{"compound": "rhombohedral CoF6W", "space_group": "R-3", "method": "PBEsol", "enthalpy of formation [eV/atom]": -2.09}
{"compound": "LuAuTe2", "space_group": "R-3m", "method": "PBEsol", "enthalpy of formation [eV/atom]": -0.58}
{"compound": "rhombohedral Cd5SSeTe3", "space_group": "R3m", "method": "r2SCAN", "enthalpy of formation [eV/atom]": -0.61}
{"compound": "Nb7Ru", "space_group": "I4/mmm", "method": "r²SCAN+SOC", "enthalpy of formation [eV/atom]": -0.15}
{"compound": "cubic Hf3MgN4", "space_group": "Pm-3m", "method": "r2SCAN", "enthalpy of formation [eV/atom]": -1.82}
{"compound": "ZnAl2B6", "space_group": "P6/mmm", "method": "AM05", "enthalpy of formation [eV/atom]": 0.04}
{"compound": "hexagonal AlAuLa", "space_group": "P-6m2", "method": "r2SCAN", "enthalpy of formation [eV/atom]": -0.78}
{"compound": "Zn5Sc3", "space_group": "Cmmm", "method": "LDA", "remark": "doubtful: it includes the strain energy of another functional's geometry", "enthalpy of formation [eV/atom]": -0.29}
{"compound": "trigonal Ge2TaZr3", "space_group": "P-3m1", "method": "SG4", "enthalpy of formation [eV/atom]": -0.57}
{"compound": "Sr2Rh4NiBi3", "space_group": "P-4m2", "method": "PBEsol", "enthalpy of formation [eV/atom]": -0.29}
{"compound": "tetragonal Ga2InPt8Ti2Zn3", "space_group": "I4/mmm", "method": "PBEsol", "enthalpy of formation [eV/atom]": -0.64}
{"compound": "tetragonal CoMgSn", "space_group": "P4/nmm", "method": "WC", "remark": "doubtful: it includes the strain energy of another functional's geometry", "enthalpy of formation [eV/atom]": -0.16}